First-principles data

HSE06 run on rutile GeO2 (space group P42/mnm), vanadium (V, which isn't a vacancy) on Ge's site, charge 0, spin 1/2, about D2h symmetry, nucleus: Ge with 6 O at 1.88 to 1.91 Å, 3.43 Å from the atom with the most spin, mean of 4 alike (remark: the isotropic part lacks core polarization) finished: isotropic ⁷³Ge hyperfine coupling a = -5.07 MHz, axial ⁷³Ge hyperfine coupling b (A∥ = a + 2b) = -0.25 MHz
HSE06 run on zinc-blende Si0.5Ge0.5, Ni_Si, an ordered alloy, charge +1, spin 1/2, about C3v symmetry, nucleus: Ge with 1 Ni at 2.31 Å and 3 Si at 2.41 Å, 2.31 Å from the atom with the most spin (remark: sensitive to the k-mesh; rough, as it's sensitive to the k-mesh; the isotropic part lacks core polarization) finished: isotropic ⁷³Ge hyperfine coupling a = -72.2 MHz, axial ⁷³Ge hyperfine coupling b (A∥ = a + 2b) = -9.29 MHz
r²SCAN on HSE06 geometries run on Ge, Hg_Ge, at the measured lattice, charge -1, spin 1/2, about Cs symmetry, nucleus: Ge with 4 Ge at 2.45 Å, 3.94 Å from the atom with the most spin, mean of 2 alike (remark: probably depends on the cell's size; sensitive to the k-mesh; the isotropic part lacks core polarization) finished: isotropic ⁷³Ge hyperfine coupling a = -6.43 MHz, axial ⁷³Ge hyperfine coupling b (A∥ = a + 2b) = -2.10 MHz